{"formula": "PbAgLi2(110) slab", "sg": "F-43m", "case": "7.0-Å-thick slab", "xc": "GGA-PBEsol", "average nearest-neighbor distance [angstrom]": 2.744, "vertical distance between the film's topmost and bottommost nuclei [angstrom]": 5.030, "minimum atomic pair distance r_min [angstrom]": 2.661}
{"formula": "SnSi2C3(100) slab", "sg": "Imm2", "case": "6.5-Å-thick slab", "xc": "GGA-PBE", "average nearest-neighbor distance [angstrom]": 1.874, "vertical distance between the film's topmost and bottommost nuclei [angstrom]": 4.957, "minimum atomic pair distance r_min [angstrom]": 1.787}
{"formula": "HfTi2CN2(110) slab", "sg": "I4/mmm", "case": "8.8-Å-thick slab", "xc": "GGA-PBEsol", "average nearest-neighbor distance [angstrom]": 2.069, "vertical distance between the film's topmost and bottommost nuclei [angstrom]": 6.768, "minimum atomic pair distance r_min [angstrom]": 1.960}
{"formula": "Ag2W3(010) slab", "sg": "Fmmm", "case": "6.7-Å-thick slab", "xc": "GGA-PBEsol", "average nearest-neighbor distance [angstrom]": 2.692, "vertical distance between the film's topmost and bottommost nuclei [angstrom]": 4.623, "minimum atomic pair distance r_min [angstrom]": 2.620}
{"formula": "ordered Hf0.5Ti0.5O2(100) slab", "sg": "P-421m", "case": "7.1-Å-thick slab", "xc": "GGA-PBEsol", "average nearest-neighbor distance [angstrom]": 1.906, "vertical distance between the film's topmost and bottommost nuclei [angstrom]": 6.707, "minimum atomic pair distance r_min [angstrom]": 1.804}
{"formula": "SnGe2SeTe2", "sg": "P3m1", "case": "(11-20) surface, 8.4 Å film", "xc": "GGA-PBE", "average nearest-neighbor distance [angstrom]": 2.744, "vertical distance between the film's topmost and bottommost nuclei [angstrom]": 6.598, "minimum atomic pair distance r_min [angstrom]": 2.642}
{"formula": "GeSc2Te4(100) slab", "sg": "I-4m2", "case": "8.9-Å-thick slab", "xc": "GGA-PBE", "average nearest-neighbor distance [angstrom]": 2.827, "vertical distance between the film's topmost and bottommost nuclei [angstrom]": 6.920, "minimum atomic pair distance r_min [angstrom]": 2.761}
{"formula": "GaLiS2(10-10) slab", "sg": "P-3m1", "case": "18.3-Å-thick slab", "xc": "GGA-PBEsol", "average nearest-neighbor distance [angstrom]": 2.469, "vertical distance between the film's topmost and bottommost nuclei [angstrom]": 17.47, "minimum atomic pair distance r_min [angstrom]": 2.348}
{"formula": "ordered InP0.8Sb0.2(11-20) slab", "sg": "R3m", "case": "8.5-Å-thick slab", "xc": "GGA-PBEsol", "average nearest-neighbor distance [angstrom]": 2.555, "vertical distance between the film's topmost and bottommost nuclei [angstrom]": 7.808, "minimum atomic pair distance r_min [angstrom]": 2.514}
{"formula": "Mo2GeSi3", "sg": "Amm2", "case": "(010) surface, 6.8 Å film", "xc": "GGA-PBEsol", "average nearest-neighbor distance [angstrom]": 2.556, "vertical distance between the film's topmost and bottommost nuclei [angstrom]": 4.851, "minimum atomic pair distance r_min [angstrom]": 2.482}
{"formula": "Ca3BN3(110) slab", "sg": "P4/mmm", "case": "12.6-Å-thick slab", "xc": "GGA-PBE", "average nearest-neighbor distance [angstrom]": 1.895, "vertical distance between the film's topmost and bottommost nuclei [angstrom]": 10.11, "minimum atomic pair distance r_min [angstrom]": 1.354}
{"formula": "CoIr2", "sg": "C2/c", "case": "(001) surface, 8.6 Å film", "xc": "GGA-PBEsol", "average nearest-neighbor distance [angstrom]": 2.570, "vertical distance between the film's topmost and bottommost nuclei [angstrom]": 6.431, "minimum atomic pair distance r_min [angstrom]": 2.560}
{"formula": "clausthalite (PbSe)", "case": "(110) surface, 4.4-Å-thick slab", "xc": "GGA-PBE", "average nearest-neighbor distance [angstrom]": 2.851, "vertical distance between the film's topmost and bottommost nuclei [angstrom]": 1.952, "minimum atomic pair distance r_min [angstrom]": 2.851}
{"formula": "Mn2CrSe3(100) slab", "sg": "Immm", "case": "5.6-Å-thick slab", "xc": "GGA-PBEsol", "average nearest-neighbor distance [angstrom]": 2.521, "vertical distance between the film's topmost and bottommost nuclei [angstrom]": 3.581, "minimum atomic pair distance r_min [angstrom]": 2.467}
{"formula": "CoCu3", "sg": "P4/mmm", "case": "(110) surface, 3.5 Å film", "xc": "GGA-PBEsol", "average nearest-neighbor distance [angstrom]": 2.390, "vertical distance between the film's topmost and bottommost nuclei [angstrom]": 1.747, "minimum atomic pair distance r_min [angstrom]": 2.224}
{"formula": "TiZrC2", "sg": "P4/mmm", "case": "(110) surface, 15.9 Å film", "xc": "GGA-PBE", "average nearest-neighbor distance [angstrom]": 2.222, "vertical distance between the film's topmost and bottommost nuclei [angstrom]": 13.73, "minimum atomic pair distance r_min [angstrom]": 2.078}
{"formula": "SrCdF4", "sg": "R-3m", "case": "(11-20) surface, 7.9 Å film", "xc": "GGA-PBEsol", "average nearest-neighbor distance [angstrom]": 2.305, "vertical distance between the film's topmost and bottommost nuclei [angstrom]": 6.057, "minimum atomic pair distance r_min [angstrom]": 2.251}
{"formula": "thortveitite-type Cd2As2O7(110) slab", "case": "5.6-Å-thick slab", "xc": "GGA-PBE", "average nearest-neighbor distance [angstrom]": 1.816, "vertical distance between the film's topmost and bottommost nuclei [angstrom]": 4.491, "minimum atomic pair distance r_min [angstrom]": 1.708}
{"formula": "Rh", "sg": "Fm-3m", "case": "(110) surface, 5.3 Å film", "xc": "GGA-PBEsol", "average nearest-neighbor distance [angstrom]": 2.582, "vertical distance between the film's topmost and bottommost nuclei [angstrom]": 3.753, "minimum atomic pair distance r_min [angstrom]": 2.582}
{"formula": "MoOSe", "sg": "P213", "case": "(001) surface, 11.1 Å film", "xc": "GGA-PBEsol", "remark": "doubtful: the cells may differ in a second way, such as a distortion that only some of them made, so their differences needn't come from the stated change", "average nearest-neighbor distance [angstrom]": 2.107, "vertical distance between the film's topmost and bottommost nuclei [angstrom]": 10.25, "minimum atomic pair distance r_min [angstrom]": 1.835}
{"formula": "WPt3", "sg": "I4/mmm", "case": "(100) surface, 7.8 Å film", "xc": "GGA-PBE", "average nearest-neighbor distance [angstrom]": 2.649, "vertical distance between the film's topmost and bottommost nuclei [angstrom]": 5.962, "minimum atomic pair distance r_min [angstrom]": 2.583}
{"formula": "Sn3Ge5S4Se4", "sg": "Pm", "case": "sheet, 2 layers", "xc": "r²SCAN+rVV10", "average nearest-neighbor distance [angstrom]": 2.504, "thickness between the outermost atoms [angstrom]": 19.36, "average interlayer spacing [angstrom]": 11.04}
{"formula": "GaCaN(100) slab", "sg": "P4/nmm", "case": "5.3-Å-thick slab", "xc": "GGA-PBEsol", "average nearest-neighbor distance [angstrom]": 1.988, "vertical distance between the film's topmost and bottommost nuclei [angstrom]": 3.848, "minimum atomic pair distance r_min [angstrom]": 1.799}
{"formula": "Al6NiCoRu4(010) slab", "sg": "Cmmm", "case": "12.4-Å-thick slab", "xc": "GGA-PBEsol", "average nearest-neighbor distance [angstrom]": 2.509, "vertical distance between the film's topmost and bottommost nuclei [angstrom]": 10.26, "minimum atomic pair distance r_min [angstrom]": 2.481}
{"formula": "orthorhombic MgSiN2", "sg": "Pna21", "case": "(010) surface, 16.2 Å film", "xc": "GGA-PBE", "average nearest-neighbor distance [angstrom]": 1.815, "vertical distance between the film's topmost and bottommost nuclei [angstrom]": 15.01, "minimum atomic pair distance r_min [angstrom]": 1.647}
{"formula": "ordered Hf0.4Zr0.6N(100) slab", "sg": "C2/m", "case": "4.6-Å-thick slab", "xc": "GGA-PBEsol", "average nearest-neighbor distance [angstrom]": 2.062, "vertical distance between the film's topmost and bottommost nuclei [angstrom]": 3.390, "minimum atomic pair distance r_min [angstrom]": 2.018}
{"formula": "MnNbN(110) slab", "sg": "I41md", "case": "4.5-Å-thick slab", "xc": "GGA-PBE", "average nearest-neighbor distance [angstrom]": 1.890, "vertical distance between the film's topmost and bottommost nuclei [angstrom]": 3.016, "minimum atomic pair distance r_min [angstrom]": 1.848}
{"formula": "MgGeN2(11-20) slab", "sg": "R3m", "case": "8.0-Å-thick slab", "xc": "r²SCAN", "average nearest-neighbor distance [angstrom]": 1.853, "vertical distance between the film's topmost and bottommost nuclei [angstrom]": 6.867, "minimum atomic pair distance r_min [angstrom]": 1.722}
{"formula": "AlAs", "case": "(110) film, about 8 Å thick, with Sb for the outermost As", "xc": "GGA-PBEsol", "average nearest-neighbor distance [angstrom]": 2.481, "thickness between the outermost atoms [angstrom]": 7.110, "nearest-neighbor distance between a substituted site and the rest of the film [angstrom]": 2.597}
{"formula": "rock-salt TiN", "sg": "Fm-3m", "case": "(001) surface, 6.4 Å film", "xc": "GGA-PBE", "average nearest-neighbor distance [angstrom]": 2.061, "vertical distance between the film's topmost and bottommost nuclei [angstrom]": 4.380, "minimum atomic pair distance r_min [angstrom]": 1.991}
{"formula": "Fe3Ni2", "sg": "C2/m", "case": "(100) surface, 5.7 Å film", "xc": "GGA-PBEsol", "average nearest-neighbor distance [angstrom]": 2.330, "vertical distance between the film's topmost and bottommost nuclei [angstrom]": 4.321, "minimum atomic pair distance r_min [angstrom]": 2.277}
{"formula": "CuPt-ordered GaAlAs2", "sg": "R3m", "case": "(11-20) surface, 8.0 Å film", "xc": "GGA-PBEsol", "average nearest-neighbor distance [angstrom]": 2.445, "vertical distance between the film's topmost and bottommost nuclei [angstrom]": 6.556, "minimum atomic pair distance r_min [angstrom]": 2.430}